First-principles data

HSE06 hybrid DFT predicts that ordered MgSe₀.₅Te₀.₅ (space group I4̄2d, #122) (under 3 GPa) has a calculated band-gap energy of 3.5 eV.

r2SCAN meta-GGA predicts that Sc₄InAlN₆ (space group C2/m, #12) has a calculated band-gap energy of 1.4 eV.